Calculations on NbRuSr$_{2}$O$_{6}$ (P4/mmm, no. 123) ((001) plane strained biaxially by -4.5%) with PBE yield a cell length a of 3.851 angstrom, a c-axis lattice parameter of 8.166 angstrom, a ρ of 6.380 g/cm3, a mean nearest-neighbour distance of 2.088 angstrom, a shortest Ru–neighbor distance in the first coordination shell of 1.925 angstrom and a d$_{max}$ from Ru to its first coordination shell of 2.080 angstrom.